Relaxed structures from a DFT study of an O vacancy near the interface of amorphous Al2O3 on monolayer WSe2

They can include metastable forms and reference structures, such as a clean host or a free molecule. Learned potentials proposed many of the starting structures, and made any amorphous part.

A periodic cell (Al64H8O99Se32W16), relaxed in r2SCAN+rVV10:
219
Lattice="13.1978 0 0 0 11.4296 0 0 0 19.3007" pbc="T T T"
Se 7.313 1.06 1.549
Se 4.004 6.743 1.531
Se 7.315 6.752 1.543
Se 2.348 9.624 1.543
Se 5.654 9.626 1.524
Se 0.723 1.032 1.608
Se 3.997 1.051 1.555
Se 10.611 1.054 1.586
Se 2.345 3.898 1.564
Se 5.654 3.897 1.557
Se 8.95 3.92 1.588
Se 12.244 3.935 1.621
Se 0.693 6.765 1.577
Se 10.605 6.786 1.596
Se 8.964 9.627 1.55
Se 12.25 9.634 1.568
W 2.373 0.085 3.239
W 5.656 0.1 3.207
W 8.947 0.099 3.227
W 4 2.953 3.231
W 7.302 2.955 3.234
W 2.365 5.803 3.22
W 5.657 5.81 3.212
W 8.952 5.822 3.245
W 0.708 8.679 3.227
W 4.007 8.656 3.186
W 7.298 8.666 3.196
W 10.605 8.683 3.244
W 12.256 0.095 3.253
W 0.713 2.957 3.258
W 10.593 2.959 3.255
W 12.244 5.829 3.266
Se 0.718 1.043 4.905
Se 4.02 1.046 4.896
Se 7.295 1.047 4.893
Se 10.586 1.046 4.909
Se 2.365 3.911 4.913
Se 5.651 3.912 4.895
Se 8.938 3.91 4.915
Se 12.25 3.91 4.929
Se 0.724 6.769 4.886
Se 4.013 6.763 4.869
Se 7.29 6.779 4.885
Se 10.592 6.786 4.924
Se 2.384 9.596 4.878
Se 5.642 9.617 4.853
Se 8.924 9.616 4.875
Se 12.261 9.625 4.911
H 1.36 7.584 7.025
H 1.62 11.373 7.229
H 9.511 6.242 7.423
O 12.208 0.664 7.747
H 7.272 8.118 7.845
O 6.899 9.028 7.798
O 1.409 10.632 7.816
O 1.42 2.137 7.922
O 9.443 5.431 7.932
O 9.571 10.461 7.868
O 1.293 7.692 7.99
O 4.166 7.381 8.113
O 6.642 0.235 8.221
Al 10.446 0.653 8.223
O 6.854 6.058 8.178
O 7.164 3.26 8.302
O 11.975 6.116 8.306
O 12.067 9.044 8.305
O 4.338 1.844 8.385
O 11.772 3.363 8.365
Al 7.855 10.486 8.419
Al 12.976 2.184 8.465
O 4.413 4.609 8.521
Al 5.203 8.814 8.503
O 4.182 10.232 8.571
Al 12.923 10.638 8.597
Al 5.454 3.196 8.698
Al 12.823 7.481 8.717
Al 10.937 4.806 8.832
Al 7.956 4.872 8.814
Al 5.327 6.199 8.906
Al 5.082 0.312 8.954
Al 8.501 2.222 9.028
Al 2.667 7.287 9.037
Al 2.653 1.944 9.067
Al 10.53 9.525 9.058
Al 2.384 10.253 9.345
O 9.366 3.708 9.532
O 11.319 11.036 9.718
O 2.263 5.786 9.819
O 5.83 7.945 9.864
O 9.784 8.231 9.897
O 2.716 0.423 10.027
O 0.674 10.052 10.007
Al 3.56 4.554 10.15
O 13.145 1.699 10.238
O 2.848 8.632 10.199
O 8.253 10.358 10.15
O 2.485 3.123 10.414
O 7.797 1.641 10.543
O 5.369 3.253 10.51
O 0.095 7.407 10.466
O 4.876 5.788 10.648
O 5.136 0.538 10.7
O 7.598 4.956 10.662
O 10.659 5.489 10.66
Al 0.977 5.937 11.105
Al 11.945 0.687 11.177
Al 9.242 4.401 11.238
Al 8.539 8.886 11.176
O 0.057 4.403 11.261
Al 10.721 7.221 11.295
Al 8.56 0.212 11.438
Al 13.172 9.186 11.396
Al 6.212 1.755 11.46
Al 0.902 2.736 11.5
Al 5.742 7.606 11.541
Al 6.017 4.655 11.575
Al 3.549 0.533 11.66
O 10.226 0.872 11.7
O 11.463 8.81 11.757
O 9.091 7.376 11.984
Al 2.985 8.603 11.995
O 6.901 8.847 12.066
O 10.439 3.423 12.156
Al 11.727 4.669 12.182
O 12.638 10.792 12.262
O 3.626 10.282 12.402
O 7.077 0.411 12.527
O 1.869 0.926 12.55
O 2.016 6.151 12.458
O 9.08 10.028 12.506
O 6.617 3.207 12.636
O 6.437 6.282 12.636
O 4.363 7.711 12.644
O 1.309 8.82 12.553
O 12.553 1.8 12.666
O 11.69 6.423 12.669
O 4.29 1.812 12.794
O 4.517 4.682 13.022
O 1.788 3.394 13.053
O 8.749 5.042 13.134
Al 10.833 9.948 13.107
Al 10.583 1.875 13.246
Al 8.101 6.672 13.17
Al 0.32 0.451 13.493
Al 2.626 5.047 13.693
Al 7.361 9.566 13.653
O 8.737 2.148 13.805
O 12.214 4.234 13.838
Al 5.003 6.373 13.81
Al 2.738 1.886 13.888
Al 5.192 3.119 13.895
Al 7.941 3.705 13.886
O 10.82 0.024 14.081
Al 7.508 0.944 14.128
Al 3.957 10.311 14.136
Al 11.82 7.016 14.305
Al 1.187 8.921 14.296
Al 0.479 3.488 14.367
O 7.906 7.953 14.374
O 10.976 8.63 14.404
O 5.59 9.887 14.63
O 0.499 10.494 14.726
O 3.563 6.123 14.826
O 7.931 10.819 14.794
O 3.338 0.387 14.872
O 6.138 1.738 14.924
O 0.951 1.807 14.864
O 3.664 3.127 14.945
O 6.551 4.248 14.854
O 2.887 9.041 14.853
O 10.99 2.271 14.999
O 1.41 4.849 15.025
O 0.227 7.593 14.958
Al 11.219 4.014 15.339
O 11.117 5.901 15.499
O 5.849 6.879 15.458
Al 10.659 0.602 15.76
O 9.427 4.134 15.944
Al 7.573 7.571 16.116
Al 10.575 8.886 16.149
O 12.807 3.565 16.249
Al 4.392 6.368 16.341
O 8.976 1.15 16.434
Al 5.776 10.09 16.416
Al 3.227 0.463 16.645
O 12.265 0.481 16.568
Al 6.621 4.646 16.558
O 9.417 7.65 16.559
O 9.938 10.422 16.556
Al 0.21 10.528 16.556
Al 8.25 10.866 16.552
Al 6.091 1.71 16.7
Al 0.31 1.819 16.679
Al 3.624 3.417 16.701
Al 0.898 4.764 16.702
Al 9.668 5.879 16.695
Al 3.039 8.907 16.671
Al 0.204 7.757 16.785
O 7.191 9.159 16.83
O 7.773 5.917 16.9
O 12.166 9.017 16.908
Al 8.975 2.775 17.027
O 4.843 4.733 16.989
O 1.358 9.124 17.024
O 4.081 10.329 16.975
O 6.606 0.098 17.088
O 1.526 0.452 17.093
O 4.342 1.815 17.16
O 7.159 3.052 17.254
O 2.02 3.545 17.33
O 3.747 7.542 17.363
O 0.405 6.215 17.477
O 10.241 2.823 18.234
O 10.505 5.43 18.182
H 11.413 5.752 18.242
H 11.786 2.335 18.345
O 12.789 2.153 18.407
H 10.429 3.785 18.403
H 13.165 2.885 18.915

A periodic cell (Al64H8O99Se32W16, charge +1, net moment 1 μB), relaxed in r2SCAN+rVV10:
219
Lattice="13.1978 0 0 0 11.4296 0 0 0 19.3007" pbc="T T T"
Se 4.184 1.05 1.53
Se 7.5 1.056 1.538
Se 2.53 3.895 1.543
Se 5.84 3.896 1.541
Se 4.192 6.737 1.509
Se 7.504 6.75 1.532
Se 2.53 9.621 1.518
Se 5.844 9.62 1.505
Se 9.149 9.623 1.543
Se 0.898 1.037 1.579
Se 10.787 1.05 1.579
Se 9.13 3.918 1.582
Se 12.425 3.934 1.61
Se 0.877 6.76 1.557
Se 10.788 6.779 1.581
Se 12.428 9.634 1.554
W 2.554 0.089 3.208
W 5.838 0.096 3.187
W 9.13 0.093 3.222
W 12.44 0.097 3.24
W 0.9 2.953 3.24
W 4.184 2.951 3.21
W 7.482 2.951 3.224
W 10.774 2.955 3.246
W 2.554 5.799 3.2
W 5.842 5.807 3.198
W 9.136 5.818 3.237
W 0.89 8.678 3.203
W 4.192 8.65 3.162
W 7.485 8.662 3.186
W 10.789 8.677 3.233
W 12.428 5.826 3.252
Se 2.569 9.597 4.843
Se 5.818 9.612 4.829
Se 0.909 1.041 4.889
Se 4.199 1.042 4.871
Se 7.473 1.039 4.879
Se 10.768 1.046 4.902
Se 2.551 3.908 4.894
Se 5.828 3.91 4.88
Se 9.118 3.902 4.903
Se 12.439 3.905 4.913
Se 0.914 6.768 4.859
Se 4.199 6.761 4.851
Se 7.471 6.775 4.876
Se 10.779 6.78 4.915
Se 9.112 9.61 4.873
Se 12.448 9.623 4.894
H 1.244 7.389 7.029
H 1.787 10.835 6.992
H 9.523 6.088 7.401
O 12.394 0.538 7.698
H 7.317 8.393 7.789
O 6.88 9.269 7.819
O 1.495 10.419 7.811
O 1.421 2.325 7.944
O 9.395 5.295 7.928
O 9.605 10.738 7.919
O 1.161 7.512 7.995
O 4.116 7.468 8.118
O 6.8 6.08 8.166
Al 10.693 0.885 8.269
O 6.997 3.337 8.308
O 6.828 0.597 8.383
O 4.305 1.901 8.398
O 11.397 2.784 8.399
O 11.994 5.752 8.388
O 11.991 8.937 8.353
Al 13.029 2.075 8.484
Al 5.191 8.874 8.518
Al 12.979 10.479 8.523
Al 7.899 10.66 8.45
O 4.303 4.722 8.559
O 4.278 10.349 8.592
Al 5.31 3.315 8.729
Al 12.686 7.271 8.717
Al 7.867 4.889 8.827
Al 10.785 4.538 8.873
Al 5.285 6.275 8.911
Al 5.141 0.436 8.988
Al 2.599 7.295 9.024
Al 2.626 2.005 9.095
Al 8.092 2.171 9.086
Al 10.498 9.635 9.081
Al 2.41 10.273 9.377
O 9.219 3.566 9.54
O 11.35 11.127 9.697
O 5.852 7.978 9.832
O 9.699 8.31 9.846
O 2.238 5.832 9.899
O 2.664 0.463 10.022
O 0.667 10.039 9.999
Al 3.542 4.609 10.25
O 2.843 8.658 10.179
O 8.208 10.437 10.171
O 13.156 1.722 10.262
O 2.458 3.157 10.463
O 5.234 3.353 10.546
O 13.164 7.352 10.46
O 10.537 5.417 10.642
O 5.09 0.588 10.724
O 7.69 1.695 10.706
O 7.539 4.956 10.663
O 4.872 5.883 10.677
Al 0.909 5.932 11.136
Al 11.937 0.695 11.198
Al 8.454 8.912 11.153
Al 9.136 4.334 11.278
O 13.188 4.39 11.261
Al 10.643 7.206 11.262
Al 13.109 9.184 11.375
Al 8.489 0.235 11.524
Al 0.895 2.756 11.524
Al 5.68 7.585 11.512
Al 6.082 1.771 11.629
Al 5.979 4.686 11.628
Al 3.489 0.56 11.666
O 10.189 0.854 11.69
O 11.387 8.82 11.722
O 9.011 7.384 11.927
Al 2.939 8.629 11.988
O 6.823 8.857 12.045
O 10.384 3.393 12.167
Al 11.655 4.651 12.181
O 12.615 10.785 12.254
O 3.56 10.307 12.397
O 1.921 6.147 12.505
O 1.252 8.802 12.527
O 9.004 10.032 12.509
O 6.988 0.374 12.614
O 1.838 0.964 12.552
O 11.588 6.409 12.644
O 4.306 7.733 12.636
O 12.502 1.785 12.68
O 6.562 3.248 12.688
O 6.384 6.297 12.66
O 4.292 1.824 12.799
O 4.453 4.72 13.042
O 1.749 3.409 13.082
O 8.697 5.05 13.127
Al 10.754 9.937 13.098
Al 10.529 1.846 13.249
Al 8.053 6.69 13.152
Al 0.289 0.448 13.499
Al 7.265 9.592 13.638
Al 2.571 5.065 13.729
O 8.682 2.139 13.786
O 12.169 4.233 13.835
Al 4.939 6.418 13.825
Al 2.712 1.91 13.904
Al 5.182 3.181 13.955
O 10.748 0.01 14.076
Al 7.998 3.747 14.055
Al 3.889 10.318 14.139
Al 7.467 0.947 14.199
Al 11.735 6.998 14.287
Al 1.118 8.898 14.277
Al 0.433 3.493 14.388
O 7.835 7.965 14.356
O 10.899 8.617 14.386
O 5.518 9.887 14.634
O 0.447 10.481 14.713
O 3.5 6.153 14.844
O 2.817 9.042 14.841
O 7.866 10.794 14.818
O 3.288 0.403 14.872
O 0.903 1.807 14.869
O 6.501 4.27 14.9
O 0.143 7.576 14.941
O 6.093 1.76 14.97
O 10.925 2.259 15.002
O 3.627 3.146 14.966
O 1.36 4.848 15.062
Al 11.158 3.996 15.319
O 11.005 5.867 15.464
O 5.777 6.912 15.475
Al 10.586 0.588 15.759
O 9.25 4.096 15.803
Al 7.492 7.581 16.099
Al 10.502 8.893 16.133
O 12.738 3.555 16.25
O 8.875 1.14 16.389
Al 4.327 6.382 16.362
Al 5.705 10.085 16.422
O 12.2 0.467 16.549
O 9.344 7.654 16.531
Al 0.144 10.514 16.543
Al 3.159 0.462 16.648
Al 6.545 4.647 16.608
O 9.873 10.425 16.576
Al 8.174 10.84 16.57
Al 6.017 1.703 16.74
Al 0.245 1.8 16.673
Al 3.554 3.422 16.729
Al 0.823 4.754 16.729
Al 9.568 5.887 16.652
Al 2.966 8.904 16.665
Al 0.125 7.747 16.772
O 7.121 9.156 16.842
O 7.704 5.923 16.903
O 12.093 9.012 16.886
Al 8.881 2.76 16.988
O 4.77 4.745 17.018
O 1.282 9.106 17.012
O 4.008 10.326 16.969
O 6.532 0.087 17.113
O 1.459 0.435 17.086
O 4.266 1.815 17.181
O 7.086 3.05 17.294
O 1.949 3.541 17.356
O 3.669 7.548 17.382
O 0.288 6.205 17.477
O 10.188 2.818 18.138
O 10.412 5.394 18.114
H 11.325 5.71 18.161
H 11.736 2.301 18.326
H 10.369 3.778 18.33
O 12.732 2.112 18.404
H 13.105 2.844 18.918

A periodic cell (Al64H8O99Se32W16), relaxed in r2SCAN+rVV10:
219
Lattice="13.1978 0 0 0 11.4296 0 0 0 19.3007" pbc="T T T"
Se 0.306 0.869 1.634
Se 3.587 0.889 1.587
Se 6.897 0.9 1.582
Se 10.205 0.904 1.604
Se 1.931 3.742 1.597
Se 5.24 3.739 1.581
Se 8.546 3.758 1.599
Se 0.272 6.605 1.595
Se 3.584 6.591 1.56
Se 6.896 6.603 1.568
Se 10.187 6.631 1.619
Se 1.939 9.462 1.582
Se 5.245 9.469 1.564
Se 8.551 9.478 1.573
Se 11.84 9.478 1.59
Se 11.834 3.775 1.654
W 1.94 5.654 3.247
W 5.239 5.653 3.235
W 3.601 8.494 3.225
W 6.894 8.515 3.23
W 5.244 11.37 3.245
W 0.298 2.796 3.286
W 3.591 2.793 3.258
W 6.894 2.8 3.255
W 10.185 2.804 3.279
W 8.534 5.663 3.261
W 11.833 5.674 3.289
W 0.286 8.509 3.252
W 10.19 8.536 3.262
W 1.959 11.359 3.269
W 8.544 11.376 3.252
W 11.846 11.367 3.278
Se 0.31 0.884 4.934
Se 3.606 0.89 4.929
Se 6.89 0.894 4.922
Se 10.187 0.893 4.936
Se 1.951 3.758 4.936
Se 5.243 3.755 4.917
Se 8.528 3.759 4.935
Se 0.297 6.607 4.928
Se 3.594 6.598 4.902
Se 6.876 6.619 4.902
Se 10.174 6.638 4.931
Se 1.963 9.43 4.899
Se 5.242 9.454 4.899
Se 8.526 9.473 4.904
Se 11.845 9.466 4.935
Se 11.836 3.757 4.955
H 1.543 8.166 7.119
H 1.724 11.274 7.299
H 9.617 6.179 7.424
O 7.125 8.531 7.55
H 7.342 7.575 7.683
O 12.265 0.648 7.792
O 9.569 5.349 7.908
O 1.438 7.668 7.944
O 9.723 10.347 7.906
O 1.462 10.549 7.883
O 1.532 2.013 7.957
O 6.988 5.935 8.142
O 4.35 7.412 8.055
Al 10.493 0.49 8.276
O 7.319 3.157 8.29
O 12.192 9.027 8.274
O 4.553 1.705 8.392
O 12.02 3.415 8.4
O 4.587 4.558 8.44
O 12.006 6.178 8.375
Al 5.494 8.964 8.361
O 6.479 10.645 8.362
Al 13.084 2.117 8.519
Al 8.104 9.805 8.543
O 4.091 10.107 8.633
Al 12.981 10.62 8.628
Al 5.604 3.137 8.663
Al 12.972 7.488 8.696
Al 8.094 4.791 8.798
Al 11.07 4.775 8.807
Al 5.479 6.251 8.843
Al 5.126 0.092 9.034
Al 2.824 1.852 9.037
Al 8.686 2.176 9.05
Al 2.854 7.273 8.958
Al 10.668 9.35 9.213
O 9.537 3.665 9.537
O 9.143 8.447 9.471
Al 2.444 10.162 9.456
O 2.444 5.718 9.716
O 5.986 8.009 9.802
O 11.38 11.021 9.751
Al 3.761 4.5 10.049
O 2.813 0.389 10.062
O 0.72 10.077 10.089
O 8.282 10.527 10.237
O 0.019 1.664 10.329
O 2.873 8.482 10.268
O 2.643 3.085 10.36
O 0.349 7.335 10.419
O 5.441 3.29 10.488
O 7.848 1.74 10.552
O 7.742 4.91 10.637
O 5 5.816 10.576
O 5.25 0.535 10.727
O 10.791 5.42 10.696
O 11.419 8.601 10.778
Al 1.169 5.867 10.972
Al 8.526 8.984 11.131
Al 11.963 0.59 11.227
Al 9.356 4.328 11.239
O 0.228 4.385 11.271
Al 10.816 7.072 11.316
Al 13.15 9.055 11.298
Al 8.593 0.315 11.44
Al 1.135 2.694 11.444
Al 6.261 1.807 11.479
Al 6.143 4.713 11.526
Al 5.785 7.704 11.477
Al 3.666 0.494 11.667
O 10.255 0.883 11.771
O 9.203 7.445 11.847
Al 2.837 8.088 12.021
O 6.955 8.895 12.085
O 10.57 3.421 12.199
Al 11.873 4.66 12.16
O 2.219 6.298 12.345
O 12.337 10.463 12.288
O 3.631 10.317 12.408
O 1.901 1.054 12.534
O 7.16 0.496 12.565
O 6.712 3.285 12.63
O 6.551 6.336 12.561
O 1.256 8.784 12.56
O 9.147 10.011 12.561
O 11.846 6.526 12.667
O 4.459 7.726 12.652
O 12.516 1.606 12.757
O 4.399 1.865 12.767
O 1.93 3.492 13.032
O 4.616 4.747 12.998
O 8.873 5.118 13.096
Al 8.21 6.754 13.072
Al 10.658 1.886 13.316
Al 10.794 10.149 13.257
Al 0.467 0.594 13.631
Al 2.799 5.116 13.653
Al 7.445 9.625 13.655
O 8.822 2.24 13.849
O 12.341 4.272 13.812
Al 5.165 6.429 13.789
Al 2.887 1.957 13.866
Al 5.314 3.198 13.887
Al 8.047 3.804 13.886
Al 4.018 10.312 14.083
O 10.753 0.142 14.229
Al 7.604 1.021 14.158
Al 11.928 7.108 14.322
O 8.025 7.988 14.332
Al 1.228 9.035 14.279
Al 0.631 3.612 14.37
O 11.067 8.722 14.37
O 5.662 9.922 14.617
O 0.566 10.609 14.746
O 3.421 0.437 14.842
O 6.647 4.353 14.837
O 3.698 6.201 14.785
O 8.002 10.882 14.819
O 6.233 1.83 14.937
O 1.075 1.923 14.867
O 3.779 3.204 14.926
O 2.919 9.096 14.859
O 1.539 4.998 14.975
O 0.305 7.701 14.989
O 11.082 2.365 15.062
Al 11.329 4.096 15.333
O 5.967 6.95 15.449
O 11.22 5.97 15.463
Al 10.741 0.735 15.889
O 9.516 4.229 15.934
Al 7.68 7.639 16.085
O 12.942 3.693 16.213
Al 10.669 8.991 16.158
Al 4.493 6.455 16.315
Al 5.865 10.154 16.389
O 9.043 1.236 16.492
Al 6.717 4.743 16.549
O 9.531 7.73 16.524
Al 3.34 0.532 16.618
O 12.388 0.62 16.621
O 10.025 10.508 16.631
Al 0.316 10.654 16.605
Al 8.33 10.935 16.578
Al 6.193 1.787 16.713
Al 0.467 1.97 16.717
Al 3.735 3.489 16.685
Al 1.025 4.892 16.667
Al 9.771 5.96 16.678
Al 3.115 8.987 16.668
Al 0.307 7.878 16.811
O 7.284 9.222 16.807
O 7.881 6.003 16.899
O 12.261 9.133 16.904
Al 9.061 2.882 17.038
O 4.933 4.818 16.969
O 4.173 10.396 16.959
O 6.681 0.162 17.088
O 1.645 0.563 17.089
O 4.439 1.89 17.148
O 1.448 9.247 17.067
O 7.243 3.15 17.25
O 2.106 3.608 17.259
O 3.816 7.607 17.335
O 0.538 6.326 17.468
O 10.641 5.517 18.14
O 10.34 2.921 18.231
H 11.534 5.865 18.243
O 12.952 2.345 18.421
H 11.949 2.498 18.388
H 10.536 3.879 18.402
H 0.15 3.03 18.978

A periodic cell (Al64H8O99Se32W16), relaxed in r2SCAN+rVV10:
219
Lattice="13.1978 0 0 0 11.4296 0 0 0 19.3007" pbc="T T T"
Se 3.955 6.721 1.534
Se 7.266 6.73 1.547
Se 2.299 9.601 1.548
Se 5.606 9.603 1.529
Se 0.674 1.009 1.612
Se 3.949 1.028 1.559
Se 7.264 1.038 1.554
Se 10.563 1.033 1.59
Se 2.296 3.875 1.568
Se 5.605 3.875 1.561
Se 8.903 3.897 1.591
Se 12.195 3.913 1.626
Se 0.643 6.742 1.58
Se 10.556 6.764 1.601
Se 8.916 9.605 1.555
Se 12.201 9.612 1.573
W 2.324 0.062 3.243
W 5.608 0.077 3.212
W 8.899 0.077 3.231
W 3.952 2.93 3.234
W 7.254 2.933 3.238
W 2.315 5.781 3.223
W 5.608 5.787 3.216
W 8.903 5.799 3.249
W 3.958 8.632 3.19
W 7.25 8.644 3.2
W 0.659 8.655 3.23
W 10.556 8.661 3.249
W 12.207 0.073 3.257
W 0.664 2.934 3.262
W 10.545 2.936 3.26
W 12.196 5.806 3.271
Se 0.67 1.02 4.909
Se 3.971 1.023 4.901
Se 7.247 1.025 4.896
Se 10.539 1.024 4.913
Se 2.316 3.889 4.917
Se 5.602 3.889 4.899
Se 8.889 3.888 4.92
Se 12.202 3.888 4.933
Se 0.675 6.746 4.892
Se 3.963 6.739 4.873
Se 7.241 6.757 4.889
Se 10.543 6.764 4.927
Se 2.335 9.573 4.881
Se 5.593 9.593 4.858
Se 8.876 9.594 4.88
Se 12.213 9.603 4.915
H 1.371 7.606 7.024
H 1.628 11.382 7.228
H 9.519 6.245 7.42
O 12.214 0.671 7.745
H 7.279 8.126 7.842
O 6.907 9.036 7.796
O 1.416 10.641 7.815
O 1.427 2.142 7.919
O 9.451 5.435 7.931
O 9.579 10.466 7.865
O 1.302 7.701 7.989
O 4.174 7.388 8.11
O 6.65 0.241 8.222
Al 10.452 0.659 8.22
O 6.863 6.065 8.179
O 7.172 3.267 8.301
O 11.982 6.124 8.304
O 12.076 9.052 8.304
O 4.346 1.852 8.383
O 11.781 3.37 8.366
Al 7.863 10.492 8.418
Al 12.984 2.19 8.464
O 4.422 4.617 8.52
Al 5.211 8.822 8.5
O 4.189 10.24 8.569
Al 12.93 10.646 8.597
Al 5.462 3.204 8.697
Al 12.831 7.488 8.715
Al 10.945 4.813 8.831
Al 7.964 4.878 8.814
Al 5.336 6.207 8.904
Al 5.089 0.319 8.953
Al 8.509 2.229 9.027
Al 2.676 7.295 9.035
Al 2.661 1.951 9.064
Al 10.538 9.531 9.056
Al 2.392 10.26 9.343
O 9.374 3.714 9.532
O 11.326 11.043 9.717
O 2.272 5.793 9.818
O 5.837 7.954 9.861
O 9.794 8.238 9.896
O 2.725 0.431 10.025
O 0.682 10.059 10.006
Al 3.569 4.562 10.149
O 8.263 10.365 10.149
O 13.154 1.705 10.237
O 2.856 8.64 10.197
O 2.494 3.13 10.412
O 7.805 1.648 10.542
O 5.376 3.261 10.509
O 0.103 7.413 10.464
O 4.885 5.796 10.647
O 5.144 0.546 10.699
O 7.607 4.963 10.662
O 10.668 5.496 10.659
Al 0.986 5.944 11.104
Al 11.953 0.694 11.176
Al 9.251 4.408 11.237
Al 8.548 8.892 11.174
O 0.066 4.41 11.26
Al 10.731 7.228 11.293
Al 8.568 0.219 11.437
Al 13.18 9.194 11.395
Al 6.219 1.762 11.46
Al 0.912 2.743 11.499
Al 5.751 7.613 11.539
Al 6.026 4.663 11.574
Al 3.557 0.541 11.659
O 10.235 0.879 11.699
O 11.472 8.818 11.757
O 9.101 7.383 11.983
Al 2.994 8.611 11.993
O 6.91 8.853 12.064
O 10.448 3.43 12.156
Al 11.737 4.676 12.181
O 12.647 10.8 12.261
O 3.634 10.29 12.4
O 7.086 0.418 12.526
O 1.877 0.936 12.548
O 2.026 6.159 12.456
O 9.088 10.035 12.506
O 6.625 3.215 12.635
O 6.446 6.289 12.635
O 4.372 7.719 12.643
O 1.318 8.827 12.552
O 12.561 1.808 12.665
O 11.7 6.43 12.667
O 4.299 1.819 12.792
O 4.526 4.69 13.021
O 1.797 3.402 13.052
O 8.758 5.049 13.134
Al 10.841 9.955 13.106
Al 10.593 1.882 13.245
Al 8.11 6.679 13.169
Al 0.329 0.458 13.491
Al 2.635 5.055 13.691
Al 7.371 9.574 13.651
O 8.746 2.156 13.804
O 12.223 4.241 13.836
Al 5.012 6.381 13.808
Al 2.747 1.895 13.887
Al 5.201 3.127 13.894
Al 7.95 3.712 13.884
O 10.829 0.03 14.08
Al 7.517 0.951 14.127
Al 3.967 10.319 14.135
Al 11.829 7.023 14.303
Al 1.196 8.929 14.295
Al 0.489 3.496 14.366
O 7.916 7.961 14.372
O 10.985 8.637 14.403
O 5.599 9.895 14.629
O 0.508 10.502 14.725
O 3.572 6.13 14.825
O 7.941 10.827 14.793
O 3.347 0.396 14.87
O 6.147 1.746 14.923
O 0.96 1.815 14.863
O 3.674 3.135 14.945
O 6.56 4.255 14.853
O 2.896 9.049 14.851
O 11 2.278 14.998
O 1.419 4.858 15.023
O 0.237 7.601 14.957
Al 11.229 4.021 15.338
O 11.126 5.908 15.497
O 5.859 6.887 15.456
Al 10.668 0.61 15.759
O 9.437 4.141 15.945
Al 7.583 7.579 16.115
Al 10.585 8.894 16.148
O 12.817 3.573 16.247
Al 4.402 6.376 16.34
O 8.986 1.158 16.433
Al 5.785 10.098 16.414
Al 3.236 0.472 16.643
O 12.274 0.489 16.567
Al 6.632 4.654 16.556
O 9.427 7.657 16.558
O 9.947 10.429 16.555
Al 0.22 10.537 16.555
Al 8.26 10.874 16.55
Al 6.101 1.718 16.699
Al 0.318 1.827 16.677
Al 3.634 3.425 16.7
Al 0.908 4.772 16.701
Al 9.678 5.886 16.694
Al 3.049 8.915 16.669
Al 0.214 7.765 16.783
O 7.2 9.167 16.828
O 7.783 5.924 16.898
O 12.176 9.025 16.907
Al 8.985 2.783 17.028
O 4.854 4.741 16.988
O 1.367 9.132 17.022
O 4.09 10.338 16.974
O 6.615 0.105 17.087
O 1.536 0.461 17.092
O 4.352 1.823 17.159
O 7.168 3.059 17.254
O 2.031 3.556 17.329
O 3.758 7.551 17.361
O 0.416 6.224 17.475
O 10.25 2.83 18.237
O 10.516 5.436 18.179
H 11.423 5.76 18.242
H 11.796 2.346 18.346
O 12.8 2.164 18.405
H 10.438 3.791 18.405
H 13.179 2.894 18.914
